Computed values

crystal; symmetry; case; theory; remark; result
α-Si3N4; P31c; Hf on Si's site, on the 6c site with 4 N neighbours at a mean 1.74 Å; HSE06 hybrid DFT; -; "d_NN(Hf–N) at q = 0 1.98 Å; magnitude of the Hf displacement from its lattice site for defect charge 0 0.13 Å; d_NN(Hf–N) at q = -1 1.99 Å; magnitude of the Hf displacement from its lattice site for defect charge -1 0.28 Å; d_NN(Hf–N) at q = -2 2.02 Å; magnitude of the Hf displacement from its lattice site for defect charge -2 0.24 Å"
freestanding (001)-oriented tetragonal ZrO2 (P42/nmc) thin film with a thickness of 6 cation layers; -; orientation given for a 3.6 × 3.6 × 5.2 Å bulk cell, each surface carrying 4 adsorbed H2O per 26 Å²; one-shot HSE06 on r2SCAN+rVV10 orbitals and geometries; "this method missed its lab check; it may have no barrier to the lower form; some molecules are loosely bound and turn easily; sensitive to the arrangement of H; only metastable; the k-mesh can miss a band edge"; bulk-referenced ionization potential (average of the two surfaces) 8.25 eV
fluorinated α-Al2O3(0001), with 15.3 bridging F per nm²; -; etch step *AlF3 + *O + HF(g) + HF(g) → *AlF3-F + *O-H + HF(g) (HF splitting its H-F bond over AlF3 and O, with a second HF as the proton's relay), periodic surface cell, 1.37 nm² in area; r2SCAN+rVV10; a surface atom is also pulled from its site; reaction ZPE change, ΔZPE_rxn (separated products minus separated reactants) 0.12 eV
HBr adsorbate on a bare hexagonal La2O3(0001) slab; -; adsorbed as the whole molecule, 0.83 per square nanometre; RPBE-D3//r2SCAN+rVV10; "not checked against measurements; at best metastable, as a reacted form is lower in r2SCAN+rVV10"; electronic adsorption energy ΔE_ads, exothermic negative -0.22 eV
ligand redistribution ZnCl2(g) + Al(CH3)3(g) → Zn(CH3)Cl(g) + Al(CH3)2Cl(g); -; -; PBE0-D3(BJ)//ωB97X-D3(BJ); not checked against measurements; ΔH_rxn at 298 K -49.4 kJ mol⁻¹
gaseous AlCl3(OH2); -; name: aquatrichloroaluminium; r2SCAN-D4//ωB97X-D3(BJ); not checked against measurements; "vertical ionisation energy (VIE) 10.42 eV; IP_ad 10.13 eV; vertical electron affinity (VEA) 0.30 eV; electron affinity (adiabatic, anion in loosely held pieces) 0.90 eV; VDE of the anion (dissociated into weakly bound fragments) 5.56 eV"
gaseous VOCl2⁺; -; singlet, cation of: dichlorooxovanadium; ωB97X-D3(BJ); -; "V–O distance 1.513 Å; center–ligand internuclear distance R(V–Cl) 2.063 Å; Cl–V–Cl interatomic angle 113 °; bond angle ∠(Cl–V–O) 109 °"
intermediate in the gas-phase formation of MoO(CH3)Cl3 and Al(CH3)2Cl from MoOCl4 and Al(CH3)3 via ligand exchange; -; singlet, both breaking and forming bonds present; r2SCAN-D4//ωB97X-D3(BJ); not checked against measurements; ΔH(298 K) relative to separated reactants -41.5 kJ mol⁻¹